Calculated properties

Crystal  Symmetry  Case  Theory  Remark  Result
Ga6 N1 P5  Cm  -  r²SCAN  -  highest phonon frequency at q = 0 for the cell used in the calculation 627.2 cm-1; mixing energy relative to GaP and GaN in the R3̄m structure 25.04 meV per atom
C1 Si3  -  (112̄0) surface slab, around 8 Å in thickness  GGA-PBE  -  vacuum work function 4.6 eV
(112̄0)-oriented ordered Ga₀.₅Al₀.₅As surface  P3m1  10.0 Å slab  r²SCAN  -  conduction band minimum below the vacuum level 3.9 eV
Ge5SSe2Te2  Cm  (010) surface, 8.0 Å film  HSE  -  conduction band minimum below the vacuum level 4.1 eV
Hf1 Sc1 Si1  P6₃/mmc  -  GGA-PBEsol  -  enthalpy of formation -0.6 eV atom⁻¹
ordered Ga₀.₅Al₁.₅O₃  R3  -  GGA-PBE  doubtful: it includes the strain energy of another functional's geometry  enthalpy of formation -2.7 eV atom⁻¹
Cu1 Ir1 Ni1 Ru1  Pmm2  -  PET-OMat-S (machine-learned potential)  -  bulk modulus B 230 GPa
(100)-oriented Co1 Ni1 Pd1 surface  I4mm  3.9 Å slab  GGA-PBE  -  surface energy γ 1.9 J/m2